DFT results

crystal, case, theory, remark, ETS − E(separated reactants) [eV], activation energy from the adsorbed state [eV]
a-SiO2 with a surface OH coverage of 4.1 per nm², "reaction [C2H3O2]* + Ru(EtCp)2 → EtCp* + [C2H3O2]Ru(EtCp) (Ru(EtCp)2 = bis(ethylcyclopentadienyl)ruthenium) at a full inhibitor layer of acetic acid (bound by AcOH + OH* → C2H3O2* + H2O; 3.4 per nm²), in-plane cell area 1.45 nm²", HSE06-D3(BJ)//r2SCAN+rVV10, "not checked against measurements; from a constrained structure, not a true saddle; one patch of a glass that a learned potential made; the slab has a lower form", 2.49, 3.34
bare Ru(0001), "reaction [CHO2]* + HfCp(NMe2)3 → NMe2* + [CHO2]Hf(C5H5)(NMe2)2* (HfCp(NMe2)3 = (cyclopentadienyl)tris(dimethylamido)hafnium) at a full inhibitor layer of HCOOH (bound by HCOOH → CHO2* + ½ H2; 7.6 per nm²), 1.57 nm² cell", optB88-vdW//r2SCAN+rVV10, "not checked against measurements; a surface atom is drawn up, over an unknown barrier; from a constrained structure, not a true saddle; its electronic state is in doubt", 2.92, 4.14